one Rh adatom at the triangular-microfaceted B step of the Al(111) surface by transition-state theory on RPBE with r2SCAN+rVV10's prefactor (remark: the same calculation in r2SCAN+rVV10 missed its lab check on barriers; the adatom is metastable, as it's lower once it enters or rearranges the surface; the prefactor is assumed, and may be tenfold off) -> adatom jump rate per path on the terrace at 25 °C 5.2e+09 s⁻¹, adatom jump rate per path on the terrace at 100 °C 1.8e+10 s⁻¹, adatom jump rate per path on the terrace at 250 °C 7.9e+10 s⁻¹
single Hf atom adsorbed at a close-packed step of Ni(100) by transition-state theory on RPBE (remark: the same calculation in r2SCAN+rVV10 missed its lab check on barriers; the adatom is metastable, as it's lower once it enters or rearranges the surface) -> adatom jump rate per path on the terrace at 25 °C 1.8 s⁻¹, adatom jump rate per path on the terrace at 100 °C 460 s⁻¹, adatom jump rate per path on the terrace at 250 °C 260000 s⁻¹, adatom jump rate per path on the terrace at 400 °C 8.5e+06 s⁻¹
single Pt atom adsorbed at a close-packed step of Au(100) by transition-state theory on PBEsol with r2SCAN+rVV10's prefactor (remark: the same calculation in r2SCAN+rVV10 missed its lab check on barriers; the adatom is metastable, as it's lower once it enters or rearranges the surface) -> adatom jump rate per path on the terrace at 25 °C 1.5e-09 s⁻¹, adatom jump rate per path on the terrace at 100 °C 2.7e-05 s⁻¹, adatom jump rate per path on the terrace at 250 °C 2.0 s⁻¹, adatom jump rate per path on the terrace at 400 °C 970 s⁻¹
a single Cu adatom at a B step (with a triangular microfacet) of Ti(0001) by transition-state theory on PBEsol (remark: the same calculation in r2SCAN+rVV10 missed its lab check on barriers; only a scale, as the barrier is under 3 kT) -> adatom jump rate per path on the terrace at 25 °C 1.2e+12 s⁻¹, adatom jump rate per path on the terrace at 100 °C 1.3e+12 s⁻¹, adatom jump rate per path on the terrace at 250 °C 1.4e+12 s⁻¹, adatom jump rate per path on the terrace at 400 °C 1.5e+12 s⁻¹
single V adatom at a step running parallel to the close-packed rows of V(110) by transition-state theory on PBEsol (remark: the same calculation in r2SCAN+rVV10 missed its lab check on barriers; functionals disagree on its spin; only a scale, as the barrier is under 3 kT) -> adatom jump rate per path on the terrace at 250 °C 2.2e+11 s⁻¹, adatom jump rate per path on the terrace at 400 °C 3.8e+11 s⁻¹
single Zr atom adsorbed at a close-packed step of W(110) by transition-state theory on RPBE with r2SCAN+rVV10's prefactor (remark: the same calculation in r2SCAN+rVV10 missed its lab check on barriers) -> adatom jump rate per path on the terrace at 25 °C 82000 s⁻¹, adatom jump rate per path on the terrace at 100 °C 2.5e+06 s⁻¹, adatom jump rate per path on the terrace at 250 °C 1.2e+08 s⁻¹, adatom jump rate per path on the terrace at 400 °C 1e+09 s⁻¹
isolated Mn adatom at the A-type step (square microfacet) of Ag(111) by transition-state theory on RPBE with r2SCAN+rVV10's prefactor (remark: the same calculation in r2SCAN+rVV10 missed its lab check on barriers; the adatom is metastable, as it's lower once it enters or rearranges the surface; only a scale, as the barrier is under 3 kT) -> adatom jump rate per path on the terrace at 25 °C 3.1e+11 s⁻¹, adatom jump rate per path on the terrace at 100 °C 4.3e+11 s⁻¹, adatom jump rate per path on the terrace at 250 °C 6.3e+11 s⁻¹, adatom jump rate per path on the terrace at 400 °C 7.8e+11 s⁻¹
a single Pt adatom at an A step (with a square microfacet) of Ir(111) by transition-state theory on PBEsol with r2SCAN+rVV10's prefactor (remark: the same calculation in r2SCAN+rVV10 missed its lab check on barriers) -> adatom jump rate per path on the terrace at 25 °C 2.8e+07 s⁻¹, adatom jump rate per path on the terrace at 100 °C 2.5e+08 s⁻¹, adatom jump rate per path on the terrace at 250 °C 3.2e+09 s⁻¹, adatom jump rate per path on the terrace at 400 °C 1.3e+10 s⁻¹